crystal & space group & case & functional & remark & result \\
\hline
rutile SnO2 & P42/mnm & Fe on Sn's site, charge -1, spin 5/2, about D2h symmetry, nucleus: Sn with 6 O at 2.04 to 2.09 Å, 3.16 Å from the atom with the most spin, mean of 2 alike & r2SCAN on HSE06 geometries & - & net unpaired spin inside the atomic Voronoi polyhedron 0.004 electrons \\
bare α-Al2O3(1-102) & - & recoil ejection of O from the surface, kick along the outward normal to the O atom, which has 3 O-Al bonds to the surface and is outermost, 1.22 nm² cell at 0 K & r2SCAN & not checked against measurements & unrelaxed removal energy of neutral O (all atoms fixed) 9.54 eV \\
Si(OH)2F-NHSiH3 cluster model of silicon nitride at the second transition state of H3PO4-mediated Si–N bond hydrolysis in water & - & 3 further explicit waters, etchant at 1 mol/L, associative path; at this point: H transfer & B3LYP-D4/C-PCM & - & Si–N(leaving group) distance 1.795 Å; imaginary-mode frequency νi (magnitude) 872 cm^-1 \\
formation of the O⁺ fragment ion from gaseous CrO2Cl⁺ by neutral loss of CrOCl & - & - & ωB97M-V//ωB97X-D3(BJ) & not checked against measurements; the double hybrid and the other functionals disagree; unsure, as CCSD(T) disagrees & dissociation energy (T = 0 K) 7.14 eV \\